According to r²SCAN+rVV10, amorphous (Y$_{2}$O$_{3}$)$_{0.293}$(SiO$_{2}$)$_{0.496}$(Al$_{2}$O$_{3}$)$_{0.211}$ (remark: a learned potential made the glass) has a material density of 3.80 g/cm3.
According to r²SCAN+rVV10, amorphous (In$_{2}$O$_{3}$)$_{0.242}$(SnO$_{2}$)$_{0.484}$(GeO$_{2}$)$_{0.273}$ (remark: a learned potential made the glass) has a mean Z*_Ge of 3.59 e, a mean Z*_In of 3.36 e, a mean Z*_O of -2.04 e and a mean Z*_Sn of 4.07 e.
At the r²SCAN+D3 level, amorphous Ge$_{21}$As$_{9}$Te$_{47.6}$Se$_{22.4}$ (at.%) (remark: a learned potential made the glass) shows a formation energy E$_{f}$ of 0.002 eV atom⁻¹.
At the r²SCAN+rVV10 level, amorphous Sb20Ge19S45Te16 (remark: a learned potential made the glass) shows a material density of 4.109 g/cm3, a Young's modulus of 18.150 GPa, a mean coordination of 2.597, an avg. bond length of 2.469 angstrom and a ΔE$_{f}$ of -0.168 eV atom⁻¹.
At the r²SCAN+rVV10 level, amorphous Sb$_{32}$S$_{68}$ (at.%) (remark: a learned potential made the glass; this method failed its lab check; its conductivities tend to be low) shows a harmonic (Allen-Feldman) thermal conductivity at 100 K of 0.161 W/(m·K), a harmonic (Allen-Feldman) thermal conductivity at 150 K of 0.180 W/(m·K), a harmonic (Allen-Feldman) thermal conductivity at 200 K of 0.190 W/(m·K), a harmonic (Allen-Feldman) thermal conductivity at 250 K of 0.195 W/(m·K), a harmonic (Allen-Feldman) thermal conductivity at 400 K of 0.202 W/(m·K) and a harmonic (Allen-Feldman) thermal conductivity at 500 K of 0.203 W/(m·K).
At the r²SCAN level, Nb on La's site in amorphous La2Si2O7 (mean over sites) (remark: the same calculation in HSE06 failed its lab check; a learned potential made the glass) shows a (+/2+) level relative to the valence band maximum of 2.64 eV, a (0/+) level relative to the valence band maximum of 3.38 eV and a (−/0) level relative to the valence band maximum of 4.07 eV.
At the r²SCAN with HSE06's shift level, amorphous (HfO$_{2}$)$_{0.692}$(TiO$_{2}$)$_{0.209}$(Al$_{2}$O$_{3}$)$_{0.099}$ (remark: a learned potential made the glass) shows a computed optical band gap E$_{g}$ from the Tauc plot of 4.376 eV and a refractive index at a wavelength of 633 nm of 2.100.
According to r²SCAN+rVV10, amorphous (Y$_{2}$O$_{3}$)$_{0.297}$(SiO$_{2}$)$_{0.319}$(Lu$_{2}$O$_{3}$)$_{0.152}$(HfO$_{2}$)$_{0.232}$ (remark: a learned potential made the glass) has a harmonic vibrational heat capacity per unit mass at 100 K of 0.158 J/g·K, a harmonic vibrational heat capacity per unit mass at 150 K of 0.235 J/g·K, a harmonic vibrational heat capacity per unit mass at 200 K of 0.294 J/g·K, a harmonic vibrational heat capacity per unit mass at 250 K of 0.337 J/g·K, a harmonic vibrational heat capacity per unit mass at room temperature of 0.369 J/g·K and a harmonic vibrational heat capacity per unit mass at 400 K of 0.412 J/g·K.